First-principles data

PBE gives SnTiBa2O6 [Amm2] a formation enthalpy of -2.58 eV per atom.